DFT results

vdW-DF2 predicts that CdGa₂GeO₆ (#15) (remark: doubtful: it includes the strain energy of another functional's geometry) has an enthalpy of formation of -1.69 eV/atom.
r²SCAN predicts that AsHfPTi (#187) has a unit-cell edge length a of 3.639 Å and a c of 12.18 Å.
BEEF-vdW gives the (110) surface plane of CuInMgTi (#99) (10.7 Å thick film) a work function Φ of 4.13 eV.
MS-B86bl gives the (11-20) surface plane of Ir₂O₆Y (#162) (7.8 Å thick film) (remark: not the ground state; doubtful: the cells may differ in a second way, such as a distortion that only some of them made, so their differences needn't come from the stated change) a highest spin moment of any atom of 0.365 μB.
N12 gives GaNb₂ (#139) an average volume per atom of 16.9 Å^3/atom.
MACE-MPA-0 (machine-learned potential) gives Ge₂Mg₄N₈SiSn (#5) an average volume per atom of 12.4 Å^3/atom.
GGA-PBEsol predicts that the (110) surface plane of Al₃NiPtRu (#99) (6.4 Å thick film) (remark: doubtful) has a DOS within ~0.2 eV of EF of 0.337 states/eV per atom.
r²SCAN predicts that the (10-10) surface of Ti5Co7 (P-3m1) (4.1 Å film) (remark: doubtful) has a DOS within ~0.2 eV of EF of 1.014 states/eV per atom, a spin polarization near EF of -32.83 % and a highest spin moment of any atom of 1.754 μB.
PET-OMat-S (machine-learned potential) gives the point defect Br_Cl (3-fold site) in BeCl₃Cs (#12) (1-in-18 replacement) a substitution energy E_sub of 0.66 eV.
optPBE-vdW predicts that Ag₂AlGaSe₈Zn₄ (#38) has an average electron effective mass of 0.08 m_0.
optB88-vdW gives the point defect Au_Pt (site 3 of 4) in HfPt₉Sn₂ (#123) (1-in-36 replacement) a DOS within ~0.4 eV of EF of 0.293 states/eV per atom.
GGA-PBEsol predicts that Bi3PS3 (P21/m) has an average volume per atom of 25.8 Å^3/atom.
rev-vdW-DF2 predicts that the point defect Li_Zn in Ir₃W₂Zn (#123) (1-in-4 replacement) (remark: doubtful: it includes the strain energy of another functional's geometry) has a substitution energy E_sub of 0.23 eV.
r²SCAN predicts that the point defect Si_Ru⁰ (12-fold site) in Ru₇Si₆Zr₄ (#229) (34-atom simulation cell, with respect to the elemental phases) has a formation enthalpy of -0.57 eV.
r2SCAN+SOC gives a slab cut parallel to the (100) plane of Ge₂La₂Sc (slab thickness of about 8 Å, indexed in the ordered cell, La atoms nearest the surface replaced with Lu) a work function Φ of 3.31 eV.
SCAN predicts that the (001) surface plane of sodium hydrogen fluoride (NaHF₂) (#58) (8.6 Å thick film) has an electron affinity χ of 1.02 eV.
BEEF-vdW predicts that the point defect Fe_Ni (site 1 of 2) in Ni₂P₃Zr₂ (#2) (1-in-8 replacement) has a DOS within ~0.4 eV of EF of 0.502 states/eV per atom.
TM gives the (100) surface of RhAs (Pnma) (11.2 Å film) a theoretical band gap Eg of 0.00 eV. Experiment gives bulk RhAs (B31, Pnma) a band gap of 0 eV (a metal, no gap).
GGA-PBEsol gives the point defect Sb_Si (next to 3 Co, 5 Hf and 1 Si) in CoHf₃Si₃ (#12) (8.33% Sb substitution) (remark: doubtful: the average over energy may be far from the value at the Fermi level itself, and can even change the other way) a DOS within ~0.4 eV of EF of 0.530 states/eV per atom.
PET-MAD-S 1.6 (machine-learned potential) gives the point defect Tiᵢ⁰ in Pt₃Ti₂Zr₃ (#193) (32-atom simulation cell, with respect to the elemental phases) a formation enthalpy of 2.27 eV.
GGA-PBEsol predicts that WCoPt2 (Cmcm) has an average volume per atom of 13.8 Å^3/atom.
HSE predicts that the point defect In_Sn (site 2 of 3) in GeSi₆Sn₃ (#160) (1-in-12 replacement) (remark: doubtful: it includes the strain energy of another functional's geometry) has a substitution energy E_sub of 0.42 eV.
r2SCAN+D4 gives the point defect V_Ga⁰ (site 4 of 5) in AlAs₂Ga₇Sb₆ (#8) (32-atom simulation cell, with respect to the elemental phases) (remark: doubtful) a formation enthalpy of 2.28 eV.
M05 predicts that the point defect V_S⁰ (site 1 of 3) in Hg₂S₃SeZn₂ (#6) (calculated in a cell of 32 atoms) has a theoretical widest DOS gap near the Fermi level EF of 3.043 eV and a theoretical HOMO-LUMO energy gap ΔEHL of 3.043 eV.